First-principles data

| Crystal | Symmetry | Case | Method | Remark | Result |
|---|---|---|---|---|---|
| 2×1-reconstructed Si(001) with rebonded SB steps, otherwise H-terminated | - | reaction Si2H6(g) → SiH3* + SiH3* (dissociative adsorption) at two neighbouring rebonded atoms at a step's foot (bare Si and bare Si), 4.73 nm² supercell | rev-vdW-DF2//r2SCAN+rVV10 | r2SCAN+rVV10 missed its lab check on barriers | activation barrier (from the adsorbed state) 0.11 eV; transition-state energy (relative to the separated reactants) -0.33 eV; reverse barrier 2.41 eV; overall barrier (largest rise from any state to a later one) 0.11 eV |
| tungsten disilicide (WSi2) | I4/mmm | unsupported nanowire of diameter 0.46 nm with its axis along [100], made, 4-atom W2Si2 repeat unit | PBEsol on rescaled r2SCAN geometries | not checked against measurements; the relaxation wasn't fully converged | excess energy over the bulk crystal (0 K, surplus atoms referred to W metal) 2.156 eV/atom; excess energy per nominal surface area (0 K, surplus atoms referred to W metal) 2.97 J/m² |
| In-Ga-Zn oxide (amorphous, 3:1:1 metal atomic ratio) | - | O atom (bonded to 4 In; 3.32 Å from the defect) at an O vacancy holding one H (charge -1; as H on metal; the missing O was bonded to 2 In and 2 Zn; nearest metals Ga at 1.6 Å, In at 1.6 Å, Zn at 2.1 Å, Ga at 3.2 Å and Zn at 3.4 Å) | HSE06 on r2SCAN geometries | such values missed their lab check; a learned potential made the glass; it may ionize in a larger cell; metals trap two of the electrons, and in HSE06 such forms are almost never as stable as charge +1 | quadrupole coupling C_Q of ¹⁷O -2.26 MHz |
| In-Ga-Zn oxide (amorphous, 1:1:4 metal atomic ratio) | - | Zn atom (bonded to 4 O at 1.94 to 2.03 Å), pristine structure from quench run 2 | HSE06 on r2SCAN geometries | such values missed their lab check; a learned potential made the glass | quadrupole coupling C_Q of ⁶⁷Zn 24.9 MHz |
| the aqueous cleavage of the Si-O bond of Si(OSiH3)(OH)2-OSiH3 (a cluster model of SiO2) by HF2⁻ | - | 3 further explicit waters, etchant at 1 mol/L, associative path | ωB97M-V/SMD//B3LYP-D4 | this method missed its lab check | electronic energy of the reactant complex relative to the separated reactants -58.2 kJ/mol; electronic energy of the first transition state relative to the separated reactants (Si-F forms and H transfer) -27.5 kJ/mol; electronic energy of the first intermediate relative to the separated reactants (adduct) -48.8 kJ/mol; electronic energy of the second intermediate relative to the separated reactants (adduct) -39.8 kJ/mol; electronic energy of the third transition state relative to the separated reactants (Si-O breaks) -37.4 kJ/mol; electronic energy of the product complex relative to the separated reactants -61.8 kJ/mol |
| pristine W(110) | - | MoCl5 adsorbed on a full inhibitor layer of methanesulfonic acid (bound by MeSO3H → CH3SO3* + ½ H2; 6.1 per nm²), less one molecule per cell,, supercell area 1.48 nm², p_gas = 10 Pa | transition-state theory on optB88-vdW//r2SCAN+rVV10 | not checked against measurements; with estimated vibrations | log10 of the equilibrium fractional coverage by the intact molecule, ignoring reactions (400 °C) -0.1 |
| GeSi3 | P-4m2 | interstitial H, an ordered alloy, in the growth that favours it most, with chemical potentials relative to the elements of -0.71 eV for H | r2SCAN with HSE06 band edges | a lower state may be missing; not checked against measurements | formation energy with Fermi level at valence band top (charge +1) 1.61 eV; formation energy with Fermi level at valence band top (charge 0) 2.50 eV; formation energy with Fermi level at valence band top (charge -1) 2.80 eV; formation energy with Fermi level in mid gap 2.07 eV |
| an isolated pair of neutral Zr and Xe atoms | - | lowest electronic state found, relative to the separate atoms | scalar-relativistic CCSD(T) | not checked against measurements | interaction energy (1.4 Å apart) 66.42 eV; interaction energy (1.5 Å apart) 46.42 eV; interaction energy (1.6 Å apart) 32.65 eV; interaction energy (1.8 Å apart) 16.36 eV; interaction energy (2 Å apart) 8.055 eV; interaction energy (2.2 Å apart) 3.966 eV |